Computed values

crystal; system; functional; remark; result
β-Ga2O3 (C2/m) with I on 5.56% of the O sites (3.2×10²¹ cm⁻³); periodic array of neutral dopants, site beside 3 Ga (1 of them tetrahedral), at the undoped r2SCAN lattice, no spin-orbit coupling; TASK on r²SCAN geometries; the same calculation in HSE06 missed its lab check; "shift of the absorption onset to higher energy on filling the rigid bands of the undoped host with as many electrons 1.821 eV; optical effective mass of the undoped host in the rigid-band approximation at the same electron concentration 0.597 mₑ; ħω_p (unscreened, undoped host in the RBA, equal electron density) 2.71 eV"
iodine-doped ZnTe (F-43m) with a dopant concentration of 2.8×10²⁰ atoms/cm³ (1.56% of the tellurium replaced); ordered neutral dopants, r2SCAN+rVV10 lattice parameters of the pristine host, spin-orbit coupling neglected; TASK on r²SCAN geometries; "the same calculation in HSE06 missed its lab check; the sampled k-points may miss some valleys"; "blue shift of the absorption edge of the undoped host at the same electron concentration in jellium 0.426 eV; m*e,opt of the undoped host at matched carrier density with jellium compensation 0.250 mₑ; Drude plasma frequency of the pristine host with the same electron concentration and a uniform compensating background 1.24 eV"
GaSb (F-43m) with Te on 3.12% of the Sb sites (5.5×10²⁰ cm⁻³); periodic array of neutral dopants, at the undoped r2SCAN+rVV10 lattice, no spin-orbit coupling; LAK on r²SCAN geometries; "the same calculation in HSE06 missed its lab check; the sampled k-points may miss some valleys"; "blue shift of the absorption edge of the undoped host at the same electron concentration in jellium 0.494 eV; m*e,opt of the undoped host at matched carrier density with jellium compensation 0.178 mₑ; Drude plasma frequency of the pristine host with the same electron concentration and a uniform compensating background 2.06 eV"
GaSb (F-43m) with Ge on 1.56% of the Sb sites (2.7×10²⁰ cm⁻³); periodic array of neutral dopants, at the undoped r2SCAN+rVV10 lattice, no spin-orbit coupling; LAK on r²SCAN geometries; the same calculation in HSE06 missed its lab check; "upward shift of the absorption onset energy 0.296 eV; hole conductivity effective mass 0.312 mₑ; ωp (unscreened) 1.10 eV"
carbon-doped GaSb (F-43m) with a dopant concentration of 5.5×10²⁰ atoms/cm³ (3.12% of the antimony replaced); ordered neutral dopants, r2SCAN+rVV10 lattice parameters of the pristine host, spin-orbit coupling neglected; TASK on r²SCAN geometries; the same calculation in HSE06 missed its lab check; "optical bandgap increase with EF lowered rigidly in the undoped host bands to give the same hole count 0.504 eV; plasma effective mass of holes (undoped host, rigid bands, same carrier density) 0.306 mₑ; unscreened free-carrier plasma energy from rigid emptying of the undoped host's valence bands to the same hole concentration 1.57 eV"
cadmium-doped GaSb (F-43m) with a dopant concentration of 5.5×10²⁰ atoms/cm³ (3.12% of the gallium replaced); ordered neutral dopants, r2SCAN+rVV10 lattice parameters of the pristine host, spin-orbit coupling neglected; LAK on r²SCAN geometries; the same calculation in HSE06 missed its lab check; "upward shift of the absorption onset energy 0.417 eV; hole conductivity effective mass 0.330 mₑ; ωp (unscreened) 1.52 eV"
MgZnO2 in space group Pmc2₁ doped to 2.6×10²¹ cm⁻³ with Cl on the O sublattice (6.25% of sites); ordered alloy, periodic array of neutral dopants, site beside 2 Mg and 2 Zn, at the undoped r2SCAN lattice, site symmetry m, no spin-orbit coupling; DFT-r2SCAN; "the same calculation in HSE06 missed its lab check; another form is close in energy, and other methods may prefer it"; "shift of the absorption onset to higher energy on filling the rigid bands of the undoped host with as many electrons 1.588 eV; optical effective mass of the undoped host in the rigid-band approximation at the same electron concentration 0.601 mₑ; ħω_p (unscreened, undoped host in the RBA, equal electron density) 2.46 eV"
chlorine-doped ZnTe (F-43m) with a dopant concentration of 2.8×10²⁰ atoms/cm³ (1.56% of the tellurium replaced); ordered neutral dopants, r2SCAN+rVV10 lattice parameters of the pristine host, spin-orbit coupling neglected; DFT-r2SCAN; "the same calculation in HSE06 missed its lab check; the sampled k-points may miss some valleys"; "blue shift of the absorption edge of the undoped host at the same electron concentration in jellium 0.530 eV; m*e,opt of the undoped host at matched carrier density with jellium compensation 0.231 mₑ; Drude plasma frequency of the pristine host with the same electron concentration and a uniform compensating background 1.29 eV"